4H-carborundum, Rh-on-Si substitution, 4H polytype, hexagonal (h) Si site, charge +1 by DFT-HSE06 (remark: from a small supercell, whose images affect the defect strongly) => on-site force constant of Rh along the softest direction 21.0 eV/Å², on-site force constant of Rh along the intermediate principal axis 21.0 eV/Å², largest eigenvalue of the on-site force-constant matrix of Rh 21.1 eV/Å²